## monoclinic HfO2 [P21/c], W on Hf's site next to a vacancy of O, on the O site with 4 Hf neighbours at a mean 2.20 Å, net spin 1 μB at charge +1 and 2 μB at charge 0
r2SCAN results
remark: this method missed its lab check
ε(+1/0) − Ev: 3.03 eV
Ec − ε(+1/0): 1.55 eV

## Zn4SeS3 [P-43m], P on S's site, an ordered alloy
r2SCAN with HSE06 band edges + a polaron self-interaction correction results
remark: may be too deep; the host's gap may be too narrow; this method missed its lab check
ε(0/−1) − Ev: 0.86 eV
Ec − ε(0/−1): 2.17 eV

## interstitial Zr inside the layer in free-standing monolayer ZrNCl (β)
r2SCAN+rVV10+SOC results
remark: the same atoms are lower as another defect; such values missed their lab check
ε(+1/0) − Ev: 1.64 eV
Ec − ε(+1/0): 0.55 eV
vacuum-aligned ε(+1/0): -5.30 eV

## bixbyite In2O3 [Ia-3], Re on In's site, on the In site with 6 O neighbours at a mean 2.18 Å, net spin 2 μB at charge +2 and 3 μB at charge +1, in a metastable form at charge +2
HSE06 results
ε(+2/+1) − Ev: 1.80 eV
Ec − ε(+2/+1): 0.80 eV

## zinc-blende BN, Be-for-B substitution neighboring a Be-for-B substitution, in its lowest form at each charge
HSE06 results
remark: the pair may not be bound; not checked against measurements
ε(−1/−2) − Ev: 1.34 eV
pressure coefficient of ε(-1/-2) − EV: 2 meV/GPa
shift per unit pressure of the (-1/-2) trap depth measured from the conduction band edge, EC − ET: 1 meV/GPa

## corundum (Al2O3), N-for-O substitution neighboring a Zr-for-Al substitution, in its lowest form at each charge
HSE06 results
remark: its two charges lie on unlike sites or axes; not checked against measurements
ε(+1/0) − Ev: 2.13 eV
pressure coefficient of ε(+1/0) − EV: -2 meV/GPa
shift per unit pressure of the (+1/0) trap depth measured from the conduction band edge, EC − ET: 53 meV/GPa

## ordered Ga0.5Al0.5Sb [P-4m2], C-for-Sb substitution, an ordered alloy
HSE06 + a hydrogenic model with r2SCAN's band mass results
remark: spin-orbit coupling matters here, and is left out; not checked against measurements
ε(0/−1) − Ev: 0.02 eV
Ec − ε(0/−1): 1.07 eV

## beta-Si3N4, interstitial H atom neighboring an interstitial H atom, net spin 1 μB at charge -1 and 0 μB at charge -2, in a metastable form at charge -2
DD-r2SCAN results
remark: one charge is never the lowest (negative U); the pair isn't bound at some charges
ε(−1/−2) − Ev: 6.12 eV
Ec − ε(−1/−2): 0.83 eV

## diamond cubic Si, substitutional B dopant neighboring a substitutional Te dopant, net spin 0 μB at charge +1 and 1 μB at charge 0
DD-r2SCAN results
remark: depends on the cell's size
ε(+1/0) − Ev: 0.99 eV
Ec − ε(+1/0): 0.16 eV

## beta-Ga2O3, K-for-Ga substitution, on the Ga site with 6 O neighbours at a mean 2.00 Å, net spin 0 μB at charge 0 and 1 μB at charge -1
HSE06 results
remark: one charge is never the lowest (negative U)
ε(0/−1) − Ev: 1.68 eV
Ec − ε(0/−1): 2.53 eV

## luzonite Ga3AlAs4 [P-43m], Ta on Ga's site, an ordered alloy
r2SCAN with HSE06 band edges results
remark: spin-orbit coupling matters here, and is left out; less sure for a partly filled d or f shell; a charge may not be stable
ε(+2/+1) − Ev: 0.25 eV
Ec − ε(+2/+1): 1.42 eV

## monoclinic ZrO2 [P21/c], Cd on Zr's site, net spin 1 μB at charge +1 and 0 μB at charge 0
r2SCAN results
remark: the same atoms are lower as another defect; the host itself traps this carrier about as well; this method missed its lab check
ε(+1/0) − Ev: 0.08 eV
Ec − ε(+1/0): 4.07 eV

## trigonal YOF, Se-for-F substitution
G0W0 from r2SCAN + r2SCAN relaxation energies results
remark: the host's gap may be too narrow; not converged with the cell's size; not checked against measurements
ε(+1/−1) − Ev: 2.97 eV

## interstitial atom of B sitting inside the free-standing InSe monolayer
r2SCAN+rVV10+SOC results
remark: such values missed their lab check
ε(+2/+1) − Ev: -0.66 eV
Ec − ε(+2/+1): 2.70 eV
vacuum-aligned ε(+2/+1): -6.90 eV

## ordered Hf0.5Zr0.5O2 [Pc], Al-for-Zr substitution neighboring a Ta-for-Hf substitution, an ordered alloy, in its lowest form at each charge
HSE06 results
remark: its two charges lie on unlike sites or axes; not checked against measurements
ε(0/−1) − Ev: 4.94 eV
pressure coefficient of ε(0/-1) − EV: 7 meV/GPa
shift per unit pressure of the (0/-1) trap depth measured from the conduction band edge, EC − ET: 4 meV/GPa

## tetragonal SrTiO3 [I4/mcm], vacancy of Ti, net spin 0 μB at charge -2 and 1 μB at charge -3, in a metastable form at charge -2
HSE06 results
remark: one charge is never the lowest (negative U); depends on the cell's size; may include a distortion of the host itself
ε(−2/−3) − Ev: 1.53 eV
Ec − ε(−2/−3): 1.82 eV

## CaF2 [Fm-3m], interstitial F next to interstitial F, in its lowest form at each charge
HSEsol results
remark: the spin is unsure; not checked against measurements
ε(+1/0) − Ev: 1.01 eV
pressure coefficient of ε(+1/0) − EV: -23 meV/GPa
shift per unit pressure of the (+1/0) trap depth measured from the conduction band edge, EC − ET: 92 meV/GPa

## zinc-blende AlP [F-43m], Cu-for-Al substitution
r2SCAN with HSE06 band edges + a polaron self-interaction correction results
remark: less sure for a partly filled d or f shell; this method missed its lab check
ε(−1/−2) − Ev: 1.64 eV
Ec − ε(−1/−2): 0.64 eV

## zircon (ZrSiO4), O vacancy, net spin 0 μB at charge +2 and 1 μB at charge +1
r2SCAN results
remark: one charge is never the lowest (negative U); this method missed its lab check
ε(+2/+1) − Ev: 2.68 eV
Ec − ε(+2/+1): 2.55 eV

## ordered In0.5Al0.5P [P-4m2], Hf-for-Al substitution
DD-RSH-CAM results
remark: spin-orbit coupling matters here, and is left out; less sure for a partly filled d or f shell; a lower state may be missing; a charge may not be stable; this method missed its lab check
ε(0/−1) − Ev: 2.34 eV
Ec − ε(0/−1): 0.03 eV

## rhombohedral BaTiO3 [R3m], La-for-Ti substitution
DD-RSH-CAM results
remark: less sure for a partly filled d or f shell; this method missed its lab check
ε(+1/−1) − Ev: 1.50 eV
Ec − ε(+1/−1): 3.69 eV

## HfSiO4 [I41/amd], Ba on Si's site
G0W0 from r2SCAN + r2SCAN relaxation energies results
remark: the host's gap may be too narrow; the carriers probably lie mostly on the host's atoms; not converged with the cell's size; not checked against measurements
ε(+1/0) − Ev: 1.63 eV

## hexagonal GeO2, Ge vacancy, net spin 0 μB at charge 0 and 1 μB at charge -1, in a metastable form at charge -1
DD-r2SCAN results
remark: one charge is never the lowest (negative U)
ε(0/−1) − Ev: 6.47 eV
Ec − ε(0/−1): 1.36 eV

## C-type Sc2O3, interstitial Ar atom
HSE06 results
remark: the carriers may be the host's own; a lower state may be missing; the guest may have taken a host atom's site; the host's gap may be too narrow; this method missed its lab check
ε(+2/0) − Ev: 1.43 eV
Ec − ε(+2/0): 4.28 eV

## InAl3As4 [P-43m], Ru on Al's site, an ordered alloy
HSE06 results
remark: less sure for a partly filled d or f shell; a charge may not be stable
ε(−1/−2) − Ev: 1.86 eV
Ec − ε(−1/−2): 0.29 eV

## ZB GaAs, interstitial C atom, net spin 2 μB at charge 0 and 1 μB at charge -1
DD-r2SCAN results
remark: the spin is unsure
ε(0/−1) − Ev: 1.06 eV
Ec − ε(0/−1): 0.29 eV

## cassiterite (SnO2), Na-for-Sn substitution
DD-RSH-CAM results
remark: the host's gap may be too wide
ε(0/−1) − Ev: 2.27 eV
Ec − ε(0/−1): 1.87 eV

## orthorhombic PbZrO3, Co-for-Pb substitution, on the 4g site with 4 O neighbours at a mean 2.50 Å
G0W0 from r2SCAN + r2SCAN relaxation energies results
remark: less sure for a partly filled d or f shell; a charge may not be stable; the host's gap is unsure; not converged with the cell's size; not checked against measurements
ε(−2/−3) − Ev: 3.50 eV

## Si-for-Ge substitution in suspended single-layer GeS with puckered (phosphorene-like) structure
r2SCAN+rVV10 results
remark: such values missed their lab check
ε(+2/+1) − Ev: -1.08 eV
Ec − ε(+2/+1): 3.06 eV
vacuum-aligned ε(+2/+1): -6.42 eV
ε(+1/0) − Ev: -0.06 eV
Ec − ε(+1/0): 2.04 eV
vacuum-aligned ε(+1/0): -5.39 eV

## 4H-SiC [P63mc], Si on C's site next to interstitial H, on the quasi-cubic site of C, net spin 1 μB at charge 0 and 0 μB at charge -1, in a metastable form at charge 0
HISS results
remark: one charge is never the lowest (negative U); this method missed its lab check
ε(0/−1) − Ev: 1.74 eV
Ec − ε(0/−1): 1.94 eV

## tantalum nitride Ta3N5 [Cmcm], Rh-for-Ta substitution, on the 8f site with 6 N neighbours at a mean 2.09 Å
r2SCAN with HSE06 band edges results
remark: less sure for a partly filled d or f shell
ε(−1/−2) − Ev: 1.21 eV
Ec − ε(−1/−2): 1.06 eV

## rhombohedral LaAlO3 [R-3c], N on O's site, net spin 0 μB at charge +3 and 1 μB at charge +2, in a metastable form at charge +2
r2SCAN results
remark: it has rearranged away from the named sites; one charge is never the lowest (negative U); this method missed its lab check
ε(+3/+2) − Ev: 0.61 eV
Ec − ε(+3/+2): 3.78 eV